r2SCAN meta-GGA run on non-crystalline InGaZnO4, O atom (bonded to 1 Ga and 2 Zn; 3.30 Å from the defect) at interstitial H (charge -1; as a hydroxyl; nearest metals Ga at 2.6 Å, Zn at 2.6 Å, Zn at 2.7 Å, In at 3.0 Å and Ga at 3.2 Å) (remark: not checked against measurements; a learned potential made the glass; it may ionize in a larger cell; metals trap two of the electrons, and in HSE06 such forms are almost never as stable as charge +1; includes a lasting rearrangement of the glass; without the cell's charged background, about 0.2 eV higher per unit of positive charge; with the core hole its sign may differ) finished: initial-state O 1s binding-energy shift (relative to its element's mean in the defect-free film) = -0.23 eV, initial-state O 1s binding-energy shift (relative to the same atom without the defect) = -0.18 eV
r2SCAN meta-GGA run on amorphous In-Ga-Zn oxide (In:Ga:Zn = 1:3:6), O atom (bonded to 1 Ga and 2 Zn; to 1 Ga and 3 Zn without the defect; 3.10 Å from the defect) at interstitial H (charge +1; as a hydroxyl; nearest metals Zn at 2.5 Å, Zn at 2.5 Å, In at 2.7 Å, Ga at 2.9 Å and Zn at 3.0 Å) (remark: not checked against measurements; a learned potential made the glass; the structure isn't a minimum in HSE06; without the cell's charged background, about 0.2 eV higher per unit of positive charge; with the core hole its sign may differ) finished: initial-state O 1s binding-energy shift (relative to its element's mean in the defect-free film) = 0.05 eV, initial-state O 1s binding-energy shift (relative to the same atom without the defect) = -0.01 eV